DFT results

Compound & Space group & Theory & Imaginary part of the interband dielectric function at 0.5 eV & Imaginary part of the interband dielectric function at 0.75 eV & Imaginary part of the interband dielectric function at 1 eV & Imaginary part of the interband dielectric function at 1.25 eV & Imaginary part of the interband dielectric function at 1.5 eV & Imaginary part of the interband dielectric function at 2 eV \\
\hline
hexagonal CeMgPd & P-62m & r²SCAN & 87 & 51 & 31 & 25 & 23 & 13 \\
rhombohedral Sc$_{2}$HfN$_{2}$ & R-3m & r²SCAN & 40 & 69 & 40 & 30 & 21 & 12 \\